We ran DFT-r2SCAN on WV5N6 [C2/m, No. 12] and found that its density of electronic states g(E) within roughly 0.4 eV on either side of the Fermi level is 0.430 states/eV per atom.
We ran rev-vdW-DF2 on WNbSe2Te2 [P3m1, No. 156] (remark: doubtful) and found that its density of electronic states g(E) within roughly 0.4 eV on either side of the Fermi level is 0.459 states/eV per atom.
When Ga3Al3N5As [Cm, No. 8] (-1% biaxial strain in the (001) plane) is calculated with DFT-PBE, the density of electronic states g(E) within roughly 0.4 eV on either side of the Fermi level is 0.049 states/eV per atom, the energy relative to the unstrained structure is 2.344 meV per atom and the average in-plane stress (σ_xx + σ_yy)/2 (tensile > 0) is -2.842 GPa.
When AuCu3Sn4 [C2, No. 5] (+1% biaxial strain in the (001) plane) is calculated with PBE+D3(BJ), the density of electronic states g(E) within roughly 0.4 eV on either side of the Fermi level is 0.336 states/eV per atom.
When WTi3SSe7 [P3m1, No. 156] (on the lattice of WMo3SSe7) is calculated with rev-vdW-DF2, the density of electronic states g(E) within roughly 0.4 eV on either side of the Fermi level is 0.439 states/eV per atom.
We ran DFT-PBEsol on Mo3Si3C5 [Cm, No. 8] (on the lattice of Nb3Si3C5) and found that its density of electronic states g(E) within roughly 0.4 eV on either side of the Fermi level is 0.360 states/eV per atom.
We ran DFT-r2SCAN on Mo2C [Pbcn, No. 60] and found that its density of electronic states g(E) within roughly 0.4 eV on either side of the Fermi level is 0.543 states/eV per atom.
We ran revTPSS on LuLaRu6Si4 [P6/mmm, No. 191] (at 4.5 GPa) and found that its density of electronic states g(E) within roughly 0.4 eV on either side of the Fermi level is 0.788 states/eV per atom.
We ran GFN1-xTB (tight binding) on TaWMo2Se8 [Pmm2, No. 25] (+2.25% shear strain between [100] and [001]) and found that its density of electronic states g(E) within roughly 0.4 eV on either side of the Fermi level is 0.304 states/eV per atom, its energy relative to the unstrained structure is 1.796 meV per atom and its shear stress component is 1.344 GPa.
We ran DFT-PBEsol on KW2O4 [Fd-3m] (at 3 GPa) and found that its density of electronic states g(E) within roughly 0.4 eV on either side of the Fermi level is 1.085 states/eV per atom.
We ran DFT-PBE on Nb2P5 [Pnma, No. 62] (+1% biaxial strain in the (001) plane, other dimensions held) and found that its density of electronic states g(E) within roughly 0.4 eV on either side of the Fermi level is 0.364 states/eV per atom, its energy relative to the unstrained structure is 3.223 meV per atom and its average in-plane stress (σ_xx + σ_yy)/2 (tensile > 0) is 3.288 GPa.
When Hf5CuSn3 [P63/mcm, No. 193] (+1% biaxial strain in the (0001) plane) is calculated with DFT-PBE, the density of electronic states g(E) within roughly 0.4 eV on either side of the Fermi level is 0.701 states/eV per atom.
We ran DFT-PBEsol on NiAs-type CrSb [P63/mmc, No. 194] (no spin) and found that its density of electronic states g(E) within roughly 0.4 eV on either side of the Fermi level is 1.303 states/eV per atom.
When TiMoN [Fdd2, No. 43] is calculated with optB86b-vdW, the density of electronic states g(E) within roughly 0.4 eV on either side of the Fermi level is 0.726 states/eV per atom.
We ran DFT-PBE on WSn3Se3Te5 [P3m1] and found that its density of electronic states g(E) within roughly 0.4 eV on either side of the Fermi level is 0.520 states/eV per atom.
When SbB2P3 [Cmcm, No. 63] is calculated with DFT (LDA), the density of electronic states g(E) within roughly 0.4 eV on either side of the Fermi level is 0.315 states/eV per atom.
When ZrNbRu2Si2 [Pm] (at 6 GPa) is calculated with vdW-DF-C09, the density of electronic states g(E) within roughly 0.4 eV on either side of the Fermi level is 0.612 states/eV per atom.
When Fe7Co6Ni [P2/m, No. 10] (+1% biaxial strain in the (001) plane) is calculated with WC, the density of electronic states g(E) within roughly 0.4 eV on either side of the Fermi level is 0.838 states/eV per atom, the spin polarization near the Fermi level is -62.53 % and the max. atomic spin moment m_s is 2.816 μB.
When Co4Hf4Si7 [I4/mmm, No. 139] (+2% uniaxial strain along [001]) is calculated with LAK, the density of electronic states g(E) within roughly 0.4 eV on either side of the Fermi level is 0.403 states/eV per atom.
When Ba3IrMn2O9 [R3m, No. 160] is calculated with SCAN (remark: doubtful), the density of electronic states g(E) within roughly 0.4 eV on either side of the Fermi level is 0.278 states/eV per atom and the spin polarization near the Fermi level is -59.48 %.
We ran DFT-r2SCAN on ordered Pt2Ge0.25Si0.75 [Pm, No. 6] (on the lattice of Ni8GeSi3) and found that its density of electronic states g(E) within roughly 0.4 eV on either side of the Fermi level is 0.259 states/eV per atom.
We ran DFT-PBEsol on Mn3Fe8Co [R32] (-1.5% uniaxial strain along [1-100]) and found that its density of electronic states g(E) within roughly 0.4 eV on either side of the Fermi level is 1.269 states/eV per atom, its energy relative to the unstrained structure is 3.505 meV per atom and its uniaxial tensile stress (negative in compression) is -7.584 GPa.
We ran DFT-r2SCAN on ordered W0.5Mo0.5N [P3m1, No. 156] (+1.5% biaxial strain in the (0001) plane) and found that its density of electronic states g(E) within roughly 0.4 eV on either side of the Fermi level is 0.378 states/eV per atom.
We ran LAK on ordered Ta0.25Nb0.75O2 [C2/m, No. 12] (at 5 GPa) and found that its density of electronic states g(E) within roughly 0.4 eV on either side of the Fermi level is 0.400 states/eV per atom.
When TiV4Si3 [I4/mcm, No. 140] is calculated with DFT (LDA), the density of electronic states g(E) within roughly 0.4 eV on either side of the Fermi level is 0.855 states/eV per atom.
When Al3In3N4P2 [Amm2, No. 38] is calculated with r2SCAN+D3(BJ) (remark: doubtful: the average over energy may be far from the value at the Fermi level itself, and can even change the other way), the density of electronic states g(E) within roughly 0.4 eV on either side of the Fermi level is 0.147 states/eV per atom.
We ran TPSS on Ta4NbWCN5 [Pm, No. 6] (+2.25% uniaxial strain along [010]) and found that its density of electronic states g(E) within roughly 0.4 eV on either side of the Fermi level is 0.153 states/eV per atom.
When PdMoS4 [Imma, No. 74] is calculated with DFT-PBE, the density of electronic states g(E) within roughly 0.4 eV on either side of the Fermi level is 0.587 states/eV per atom.
When KEuPd5Cu5 [Cmm2, No. 35] is calculated with DFT-r2SCAN (remark: doubtful), the density of electronic states g(E) within roughly 0.4 eV on either side of the Fermi level is 0.624 states/eV per atom and the spin polarization near the Fermi level is 53.36 %.
We ran DFT-PBEsol on Hf2ZrMoN4 [P-6m2, No. 187] (P-6m2 order with 0% unlike pairs) and found that its density of electronic states g(E) within roughly 0.4 eV on either side of the Fermi level is 0.398 states/eV per atom and its total energy with respect to the P3m1-ordered phase is 2.521 meV per atom.
When GeBiGa3Te7 [P3m1, No. 156] (+0.75% biaxial strain in the (0001) plane) is calculated with DFT-r2SCAN (remark: doubtful: the average over energy may be far from the value at the Fermi level itself, and can even change the other way), the density of electronic states g(E) within roughly 0.4 eV on either side of the Fermi level is 0.289 states/eV per atom.
When Hf5NbC3N3 [P3m1, No. 156] (+1% biaxial strain in the (0001) plane) is calculated with rSCAN, the density of electronic states g(E) within roughly 0.4 eV on either side of the Fermi level is 0.247 states/eV per atom.